First-principles data

When Ni4Sb [Imma] is calculated with r2SCAN, the density of states at the Fermi level with spin-orbit coupling is 0.94 per eV per atom.